Vanadium incorporated on the Si sublattice in 4H-carborundum (4H polytype, charge 0, spin 1/2, on the quasi-cubic site of Si, about Cs symmetry, nucleus: Si with 4 C at 1.87 to 1.89 Å, 3.09 Å from the atom with the most spin, mean of 2 alike, the lower in isotropic coupling's size of 2 such) was studied in r2SCAN on HSE06 geometries (remark: the isotropic part lacks core polarization), where its ²⁹Si isotropic hyperfine coupling constant equals -1.67 MHz and its axial component b of the ²⁹Si hyperfine tensor (A∥ = a + 2b) equals -0.40 MHz.
An O atom (bonded to 3 Ga; 2.92 Å from the defect) at interstitial H (charge -1; as a hydroxyl; nearest metals Ga at 2.5 Å, Ga at 2.5 Å, Ga at 2.5 Å, Zn at 2.6 Å and Ga at 3.2 Å) in gallium zinc oxide (amorphous, 5 Ga per 1 Zn) was studied in r²SCAN (remark: not checked against measurements; a learned potential made the glass; metals trap two of the electrons; without the cell's charged background, about 0.2 eV higher per unit of positive charge; with the core hole its sign may differ), where its initial-state O 1s core-level binding energy shift relative to the O average in the defect-free film equals -0.26 eV and its O 1s binding energy shift in the initial-state approximation, relative to the same atom without the defect equals 0.22 eV.
Within rev-vdW-DF2, the reaction MoCp(CO)2(NO)* → Mo(CO)2(NO)* + (Cp)* on Mo(321) precovered with 10.8 NH per nm² (1.67 nm² cell) (remark: this method missed its lab check on clean surfaces' barriers; the barrier may be far too high, as the path may not begin at the reactant's lowest pose; only an estimate, as no saddle converged) is found to have a transition-state energy relative to the gas-phase reactant of 0.37 eV.
Within r2SCAN+rVV10//rev-vdW-DF2, the reaction Ir(C2H4)2(Cp)* → Ir(C2H4)(Cp)* + C2H4* on Ir(211) precovered with 7.7 CO per nm² (1.82 nm² cell) (remark: the same calculation in rev-vdW-DF2 missed its lab check on clean surfaces' barriers; the clean surface was searched harder than the layer; it binds differently on the clean surface; the clean surface's value is doubtful) is found to have a difference in gas-referenced transition-state energy between the covered and clean surfaces (covered − clean) of 3.11 eV.